Computed values

Within vdW-DF3-opt2, chalcopyrite cadmium germanium diarsenide is found to have a single-crystal elastic constant C33 of 73.2 GPa, a single-crystal elastic constant C44 of 37.1 GPa and a single-crystal elastic constant C66 of 35.7 GPa. When it is measured, the C33 is 86.6 GPa (single crystal), the C44 is 42.1 GPa (tetragonal, single crystal, 298 K) and the C66 is 42.3 GPa (single crystal).
Within B3LYP, hexagonal Mn₃Ge in P6₃/mmc, hexagonal is found to have a magnetic moment per atom of 1.03 μ_B/atom. Experiment gives Mn3Ge (D0_22, I4/mmm) a saturation moment per atom of 0.23 μB (298 K, composition Mn3.4Ge).
Within rVV10, cubic Laves phase CaAl₂ is found to have a formation enthalpy of -0.34 eV atom⁻¹. In the lab, it shows a formation enthalpy of -100 kJ/mol.
Within DFT (r2SCAN), CoCO3 in R-3c is found to have a single-crystal elastic constant C33 of 164 GPa, a single-crystal elastic constant C44 of 54.3 GPa and a single-crystal elastic constant C66 of 73.1 GPa.